DFT results

With LAK ΔSCF on r2SCAN geometries, we obtain for an O atom (neighbours Ga at 1.96 Å (which has 5 O), In at 2.19 Å (6 O), In at 2.19 Å (5 O), In at 2.32 Å (7 O); 3.99 Å from the defect) at an O vacancy with one H 2.6 Å away (charge -1; as H on metal; the missing O was bonded to 3 In and 1 Zn; the metals nearest to the vacant site are Ga at 1.7 Å, In at 1.7 Å, In at 2.5 Å, In at 2.9 Å and Zn at 3.2 Å) in amorphous In-Ga-Zn oxide (In:Ga:Zn = 4:1:1) (remark: not checked against measurements; a learned potential made the glass; metals trap two of the electrons, and in HSE06 such forms are almost never as stable as charge +1; without the cell's charged background, about 0.2 eV higher per unit of positive charge) an O 1s binding energy relative to the average for oxygen in the defect-free film of -0.46 eV.
Calculations on an O atom (neighbours In at 2.09 Å (which has 5 O), In at 2.15 Å (5 O), In at 2.19 Å (5 O), In at 2.31 Å (6 O)) in In2O3 (amorphous) (defect-free, melt-quenched sample 7) with LAK ΔSCF on r2SCAN geometries (remark: not checked against measurements; a learned potential made the glass) yield an O 1s binding energy relative to the average for oxygen in the defect-free film of 0.04 eV.
Calculations on an O atom (in C10H14CuO4; bonded to C and Cu; one of 2 alike) of the adsorbed product of the step Cu(acac)2 → Cu(acac)* + acac* on pristine copper (111) substrate (surface coverage 1.14 nm⁻²) with PBEsol ΔSCF on r2SCAN+rVV10 geometries (remark: not checked against measurements; the product may have lower forms) yield a work-function-corrected O 1s binding energy shift vs. O with 2 bonded H neighbours in H2O vapour (Φ of the adsorbate-free surface added) of -4.00 eV.
Calculations on an O atom (bonded to 1 P at 1.64 Å and 1 Ge at 1.75 Å with an angle of 120°; bonded to the added P; 5.2 Å into the amorphous GeO2 from the interface) at a Ge dangling bond (backed by three O) with P in place of the Ge (charge 0; 5.1 Å into the amorphous GeO2 from the interface) in a stack of nitrided GeO2 on Ge(001) with PBEsol ΔSCF on HSE06 geometries (remark: atoms' shifts narrowly missed their lab check; one small model of the interface) yield an O 1s core-level shift relative to the same atom in the defect-free structure of 0.27 eV, an O 1s binding-energy shift excluding final-state screening, vs. the same atom with no defect of 0.30 eV and a final-state term of ΔEB(O 1s) relative to the same atom in the defect-free model of -0.03 eV.
With LAK ΔSCF on r2SCAN geometries, we obtain for an O atom (neighbours Ga at 1.88 Å (which has 5 O), Ga at 2.00 Å (5 O), In at 2.17 Å (6 O)) in a-InGaZnO (In:Ga:Zn = 3:1:1) (defect-free, melt-quenched sample 5) (remark: not checked against measurements; a learned potential made the glass) an O 1s binding energy relative to the average for oxygen in the defect-free film of -0.01 eV.
With r2SCAN ΔSCF, we obtain for an O atom (neighbours Ga at 1.84 Å (which has 4 O), Zn at 1.87 Å (4 O), Ga at 1.93 Å (3 O); 2.63 Å from the defect) at an O vacancy holding one H (charge -1; as H on metal; the missing O was bonded to 2 Ga and 2 Zn; nearest metals Zn at 1.8 Å, Zn at 2.2 Å, Ga at 2.7 Å, Ga at 3.1 Å and Ga at 3.4 Å) in a-InGaZnO (In:Ga:Zn = 1:3:6) (remark: not checked against measurements; a learned potential made the glass; it may ionize in a larger cell; metals trap two of the electrons, and in HSE06 such forms are almost never as stable as charge +1; without the cell's charged background, about 0.2 eV higher per unit of positive charge) an O 1s binding energy relative to the average for oxygen in the defect-free film of -0.01 eV.
Calculations on an O atom (bonded to 2 Si at 1.68 Å with an angle of 145°; 3.7 Å from the defect's centre; 2.7 Å into the amorphous Si4O5N2 from the other interface) at interstitial H (charge +1; 4.9 Å into the amorphous Si4O5N2 from the interface) in a stack of Si4O5N2 on Si(001) with r2SCAN ΔSCF on HSE06 geometries (remark: atoms' shifts narrowly missed their lab check; one small model of the interface) yield an oxygen 1s binding energy minus its average over the interior of the amorphous Si4O5N2 lacking the defect of 0.63 eV.
With HSE06 ΔSCF on r2SCAN+rVV10 geometries, we obtain for an O atom (in Cl2OV; bonded to V) of the adsorbed product of the step N-H* + VOCl3 → N-VOCl2* + HCl on β-Si3N4 (0001) facet functionalized with NH2 at 6.0/nm² and NH at 6.0/nm² (surface coverage 0.67 nm⁻²) (remark: not checked against measurements; the product may have lower forms; less sure, as electrons probably drifted into a level that the hole pulls down) an O 1s BE shift (reference: O attached to V in VOCl3 vapor) of -3.38 eV.